Simulation summary

We ran transition-state theory on PBEsol on a single Ir adatom at an A-type step on Ir(111) with 50% Co in the edge row, at every other site (remark: the same calculation in r2SCAN+rVV10 missed its lab check on barriers; the adatom is metastable, as it's lower once it enters or rearranges the surface; the added element's arrangement is assumed) and found that its per-path rate constant for interlayer hopping down the step at 25 °C is 0.32 s⁻¹, its per-path rate constant for interlayer hopping down the step at 100 °C is 120 s⁻¹, its per-path rate constant for interlayer hopping down the step at 250 °C is 100000 s⁻¹ and its per-path rate constant for interlayer hopping down the step at 400 °C is 4.4e+06 s⁻¹.

We ran transition-state theory on RPBE with r²SCAN+rVV10's prefactor on a single Cu adatom at an In-substituted B-type step of Cu(111), with every second edge atom replaced by In (remark: the same calculation in r2SCAN+rVV10 missed its lab check on barriers; the adatom is metastable, as it's lower once it enters or rearranges the surface; the added element's arrangement is assumed) and found that its per-path rate constant for interlayer hopping down the step at 25 °C is 340000 s⁻¹, its per-path rate constant for interlayer hopping down the step at 100 °C is 9.7e+06 s⁻¹, its per-path rate constant for interlayer hopping down the step at 250 °C is 4.5e+08 s⁻¹ and its per-path rate constant for interlayer hopping down the step at 400 °C is 3.7e+09 s⁻¹.

When a single Cu adatom at a close-packed step of fcc Co(100) is calculated with transition-state theory on RPBE (remark: the same calculation in r2SCAN+rVV10 missed its lab check on barriers), the per-path rate constant for interlayer hopping down the step at 25 °C is 180 s⁻¹, the per-path rate constant for interlayer hopping down the step at 100 °C is 20000 s⁻¹, the per-path rate constant for interlayer hopping down the step at 250 °C is 4.4e+06 s⁻¹ and the per-path rate constant for interlayer hopping down the step at 400 °C is 8.6e+07 s⁻¹.

We ran transition-state theory on RPBE with PBEsol's prefactor on a single Rh adatom at an Sb-substituted B-type step of Rh(111), with every second edge atom replaced by Sb (remark: the same calculation in r2SCAN+rVV10 missed its lab check on barriers; the adatom is metastable, as it's lower once it enters or rearranges the surface; the added element's arrangement is assumed) and found that its per-path rate constant for interlayer hopping down the step at 25 °C is 230 s⁻¹, its per-path rate constant for interlayer hopping down the step at 100 °C is 21000 s⁻¹, its per-path rate constant for interlayer hopping down the step at 250 °C is 3.5e+06 s⁻¹ and its per-path rate constant for interlayer hopping down the step at 400 °C is 6.1e+07 s⁻¹.

When a single Al adatom at an Si-substituted B-type step of Al(111), with every second edge atom replaced by Si is calculated with transition-state theory on RPBE with r²SCAN+rVV10's prefactor (remark: the same calculation in r2SCAN+rVV10 missed its lab check on barriers; a lower route may have been missed; the added element's arrangement is assumed; only a scale, as the barrier is under 3 kT), the per-path rate constant for interlayer hopping down the step at 25 °C is 1.4e+12 s⁻¹, the per-path rate constant for interlayer hopping down the step at 100 °C is 1.6e+12 s⁻¹, the per-path rate constant for interlayer hopping down the step at 250 °C is 1.9e+12 s⁻¹ and the per-path rate constant for interlayer hopping down the step at 400 °C is 2e+12 s⁻¹.

When a single Rh adatom at a close-packed step of Mo(110) is calculated with transition-state theory on RPBE with r²SCAN+rVV10's prefactor (remark: the same calculation in r2SCAN+rVV10 missed its lab check on barriers), the per-path rate constant for interlayer hopping down the step at 25 °C is 3.7e-05 s⁻¹, the per-path rate constant for interlayer hopping down the step at 100 °C is 0.084 s⁻¹, the per-path rate constant for interlayer hopping down the step at 250 °C is 560 s⁻¹ and the per-path rate constant for interlayer hopping down the step at 400 °C is 74000 s⁻¹.

When a single Cu adatom at a B step (with a triangular microfacet) of Pt(111) is calculated with transition-state theory on RPBE with PBEsol's prefactor (remark: the same calculation in r2SCAN+rVV10 missed its lab check on barriers; the program warned about an electronic state), the per-path rate constant for interlayer hopping down the step at 25 °C is 1.1e+06 s⁻¹, the per-path rate constant for interlayer hopping down the step at 100 °C is 2.2e+07 s⁻¹, the per-path rate constant for interlayer hopping down the step at 250 °C is 6.3e+08 s⁻¹ and the per-path rate constant for interlayer hopping down the step at 400 °C is 4.1e+09 s⁻¹.

We ran transition-state theory on r²SCAN+rVV10 on an Ag monomer at a step with a close-packed edge row on Ag(100) (remark: this method missed its lab check on barriers) and found that its per-path rate constant for interlayer hopping down the step at 25 °C is 2.0 s⁻¹, its per-path rate constant for interlayer hopping down the step at 100 °C is 540 s⁻¹, its per-path rate constant for interlayer hopping down the step at 250 °C is 320000 s⁻¹ and its per-path rate constant for interlayer hopping down the step at 400 °C is 1.1e+07 s⁻¹.